adlayer of atomic Mo on Mo(111), slab area 1.2 × 10⁻¹⁴ cm² per cell by rev-vdW-DF2 (remark: not checked against measurements) → mean formation energy per adsorbate under Mo-rich conditions (μ_Mo of the bulk solid) at 0.8 nm⁻² 0.21 eV, mean formation energy per adsorbate under Mo-rich conditions (μ_Mo of the bulk solid) at 5.8 nm⁻² -0.01 eV, mean formation energy per adsorbate under Mo-rich conditions (μ_Mo of the bulk solid) at 17.5 nm⁻² 0.01 eV
CH3O adlayer on the Al-terminated θ-CuAl2(001) surface, slab area 1.46 × 10⁻¹⁴ cm² per cell by RPBE//rev-vdW-DF2 (remark: not checked against measurements) → average formation energy per adsorbate at a coverage of 0.7 nm⁻², relative to gas-phase CH4, H2O and H2 0.22 eV, average formation energy per adsorbate at a coverage of 2.7 nm⁻², relative to gas-phase CH4, H2O and H2 0.33 eV
an adlayer of SiH3 on Si-terminated NiSi2(111), 1.15 nm² cell by RPBE//rev-vdW-DF2 (remark: not checked against measurements) → average formation energy per adsorbate with respect to SiH4 and H2 gases, 0.9 adsorbates/nm² -0.29 eV, average formation energy per adsorbate with respect to SiH4 and H2 gases, 2.6 adsorbates/nm² -0.20 eV, average formation energy per adsorbate with respect to SiH4 and H2 gases, 4.3 adsorbates/nm² -0.14 eV, average formation energy per adsorbate with respect to SiH4 and H2 gases, 5.2 adsorbates/nm² -0.04 eV, average formation energy per adsorbate with respect to SiH4 and H2 gases, 6.1 adsorbates/nm² 0.06 eV, average formation energy per adsorbate with respect to SiH4 and H2 gases, 6.9 adsorbates/nm² 0.20 eV
adsorbed NH on the (111) surface of nickel, slab area 0.85 × 10⁻¹⁴ cm² per cell by rev-vdW-DF2 (remark: not checked against measurements; a forced packing, past saturation) → average formation energy per adsorbate with respect to NH3 and H2 gases, 16.5 adsorbates/nm² 1.07 eV
Si-terminated (210) surface of TiSi (indexed with b < c < a) with a layer of adsorbed O atoms, slab area 0.97 × 10⁻¹⁴ cm² per cell by rev-vdW-DF2 (remark: not checked against measurements; the surface itself rearranges; at best metastable in rev-vdW-DF2; may be far too high, as forms that rebuild the surface were set aside) → average formation energy per adsorbed species at 19.5 per square nanometre, relative to O2 in the gas phase -3.73 eV
C/NiSi(010) (atomic adlayer, Ni/Si-terminated surface, b < a < c), slab area 1.16 × 10⁻¹⁴ cm² per cell by RPBE//rev-vdW-DF2 (remark: not checked against measurements; the surface itself rearranges) → average formation energy per adsorbate with respect to CH4 and H2 gases, 8.7 adsorbates/nm² 2.65 eV, average formation energy per adsorbate with respect to CH4 and H2 gases, 10.4 adsorbates/nm² 2.73 eV, average formation energy per adsorbate with respect to CH4 and H2 gases, 11.3 adsorbates/nm² 2.83 eV
adlayer of IrCp on Ir(211), slab area 1.82 × 10⁻¹⁴ cm² per cell by optB88-vdW//rev-vdW-DF2 (remark: not checked against measurements) → mean formation energy per adsorbate at 0.5 per nm², against Ir(s), CH4(g) and H2(g) 3.80 eV, mean formation energy per adsorbate at 1.1 per nm², against Ir(s), CH4(g) and H2(g) 3.84 eV, mean formation energy per adsorbate at 1.6 per nm², against Ir(s), CH4(g) and H2(g) 3.92 eV, mean formation energy per adsorbate at 2.2 per nm², against Ir(s), CH4(g) and H2(g) 4.01 eV, mean formation energy per adsorbate at 2.7 per nm², against Ir(s), CH4(g) and H2(g) 4.08 eV, mean formation energy per adsorbate at 3.3 per nm², against Ir(s), CH4(g) and H2(g) 4.33 eV
SiH adlayer/C49-TiSi2(021) (Si-terminated, a < c < b), slab area 1.36 × 10⁻¹⁴ cm² per cell by optB88-vdW//rev-vdW-DF2 (remark: not checked against measurements) → average formation energy per adsorbate with respect to SiH4 and H2 gases, 11.8 adsorbates/nm² -0.20 eV, average formation energy per adsorbate with respect to SiH4 and H2 gases, 12.5 adsorbates/nm² -0.16 eV
an adlayer of SiCl on Si-terminated CoSi2(111), 1.12 nm² cell by optB88-vdW//rev-vdW-DF2 (remark: not checked against measurements) → average formation energy per adsorbate at a coverage of 0.9 nm⁻², relative to gas-phase SiH4, HCl and H2 -1.28 eV, average formation energy per adsorbate at a coverage of 5.4 nm⁻², relative to gas-phase SiH4, HCl and H2 -1.50 eV, average formation energy per adsorbate at a coverage of 8.1 nm⁻², relative to gas-phase SiH4, HCl and H2 -1.48 eV, average formation energy per adsorbate at a coverage of 9.9 nm⁻², relative to gas-phase SiH4, HCl and H2 -1.06 eV
Al(CH3)* on Al/Rh-terminated RhAl(110), slab area 1.01 × 10⁻¹⁴ cm² per cell by rev-vdW-DF2 (remark: not checked against measurements) → mean formation energy per adsorbate at 1.0 per nm², against Al(s), CH4(g) and H2(g) -0.95 eV, mean formation energy per adsorbate at 2.0 per nm², against Al(s), CH4(g) and H2(g) -0.96 eV, mean formation energy per adsorbate at 4.0 per nm², against Al(s), CH4(g) and H2(g) -0.96 eV, mean formation energy per adsorbate at 5.9 per nm², against Al(s), CH4(g) and H2(g) -0.89 eV, mean formation energy per adsorbate at 6.9 per nm², against Al(s), CH4(g) and H2(g) -0.77 eV, mean formation energy per adsorbate at 7.9 per nm², against Al(s), CH4(g) and H2(g) -0.67 eV
adlayer of RhCp on Rh(211), slab area 1.07 × 10⁻¹⁴ cm² per cell by RPBE//rev-vdW-DF2 (remark: not checked against measurements; at best metastable in rev-vdW-DF2; a forced packing, past saturation) → mean formation energy per adsorbate at 4.7 per nm², against Rh(s), CH4(g) and H2(g) 7.19 eV
an adlayer of SiCl on Si-terminated MnP-type RhSi(011) (axes b < a < c), 1.58 nm² cell by RPBE//rev-vdW-DF2 (remark: not checked against measurements; at best metastable in rev-vdW-DF2; lies above a mixture of thinner and denser layers in rev-vdW-DF2) → average formation energy per adsorbate at a coverage of 8.2 nm⁻², relative to gas-phase SiH4, HCl and H2 -0.80 eV, average formation energy per adsorbate at a coverage of 8.8 nm⁻², relative to gas-phase SiH4, HCl and H2 -0.70 eV